Within r²SCAN+rVV10//rev-vdW-DF2, the reaction Ru(acac)3(g) + 3/4 (CH3)3CNH2(g) → Ru(s) + 57/8 C2H4(g) + 3 CO2(g) + 3/4 HCN(g) (acac: acetylacetonate) (remark: this method missed its lab check, putting depositions too far uphill) is found to have a reaction energy (electronic) of 7.19 eV, a reaction free energy at 200 °C with each gas at 1 bar of -0.33 eV, a reaction free energy at 300 °C with each gas at 1 bar of -1.75 eV and a reaction free energy at 400 °C with each gas at 1 bar of -3.14 eV.

the reaction MoOF4(g) + 2 H2O(g) → Mo(s) + 3/2 O2(g) + 4 HF(g) was studied in optB88-vdW//rev-vdW-DF2 (remark: this method missed its lab check, putting depositions too far uphill), where its reaction energy (electronic) equals 8.80 eV, its reaction free energy at 200 °C with each gas at 1 bar equals 7.08 eV, its reaction free energy at 300 °C with each gas at 1 bar equals 6.75 eV and its reaction free energy at 400 °C with each gas at 1 bar equals 6.42 eV.